First-principles data

Compound; Symmetry; Functional; Result; lab value
MnCr2O8; P-3; r2SCAN+rVV10; "ρ_calc 3.37 g/cc; cohesion energy 4.83 eV/atom"; -
hexagonal NiSe; No. 194; PBE; "ρ_calc 7.38 g/cc; cohesion energy 3.92 eV/atom; density of states at the Fermi level 0.67 per eV per atom"; "density = 7.2 g/cm³ (hexagonal, 298 K); NiSe (phase not stated): cohesive energy = 728 kJ/mol (heats of formation)"
MnCo2PtN; No. 123; r2SCAN; "ρ_calc 11.17 g/cc; ΔE vs. competing phases 40 meV/atom; cohesion energy 4.91 eV/atom; density of states at the Fermi level 0.52 per eV per atom"; -
AgInS2; R32; PBE; "ρ_calc 3.80 g/cc; ΔE vs. competing phases 89 meV/atom; cohesion energy 3.09 eV/atom"; AgInS2 (chalcopyrite, I-42d): density = 5 g/cm³ (X-ray)
Ba2BiO3I; P21/m; r2SCAN+rVV10; "ρ_calc 6.03 g/cc; ΔE vs. competing phases 29 meV/atom; cohesion energy 4.69 eV/atom"; -
K2Si4O9; P63/m; r2SCAN; "ρ_calc 3.08 g/cc; ΔE vs. competing phases -6 meV/atom; cohesion energy 5.93 eV/atom"; K2Si4O9 (phase not stated): density = 2.335 g/cm³
MgNiF5; No. 15; r2SCAN+U; "ρ_calc 3.67 g/cc; ΔE vs. competing phases 43 meV/atom"; -
MnSe; No. 129; r2SCAN; "ρ_calc 4.49 g/cc; cohesion energy 3.78 eV/atom"; "MnSe (Fm-3m): cohesive energy = 680 kJ/mol (heats of formation); MnSe (cubic, Fm-3m): density = 5.45 g/cm³ (298 K)"
Ca2Cu2ZnGe3; No. 38; r2SCAN; "ρ_calc 5.38 g/cc; ΔE vs. competing phases 28 meV/atom; cohesion energy 3.60 eV/atom; density of states at the Fermi level 0.36 per eV per atom"; -
Ce2Co3Ni; No. 166; PBE; "ρ_calc 9.61 g/cc; ΔE vs. competing phases -7 meV/atom; cohesion energy 5.04 eV/atom; density of states at the Fermi level 0.90 per eV per atom"; -
SrFe2Si2O8; No. 1; r2SCAN+U; ρ_calc 3.61 g/cc; -
elpasolite Rb2NaLuF6; -; PBE; "ρ_calc 4.48 g/cc; ΔE vs. competing phases -44 meV/atom; cohesion energy 4.67 eV/atom"; -
MgZrPt2Sb2; No. 115; optB86b-vdW; "ρ_calc 9.66 g/cc; ΔE vs. competing phases -67 meV/atom"; -
PdAs2; No. 205; r2SCAN; "ρ_calc 7.77 g/cc; ΔE vs. competing phases -103 meV/atom; cohesion energy 3.63 eV/atom; density of states at the Fermi level 0.15 per eV per atom"; density = 7.9 g/cm³
Sc2BeSi2; P4/mbm; r2SCAN; "ρ_calc 3.17 g/cc; ΔE vs. competing phases 103 meV/atom; cohesion energy 4.84 eV/atom; density of states at the Fermi level 0.24 per eV per atom"; -
BaNi2Sb2; No. 139; r2SCAN+rVV10; "ρ_calc 7.36 g/cc; cohesion energy 4.12 eV/atom; density of states at the Fermi level 0.523 per eV per atom"; -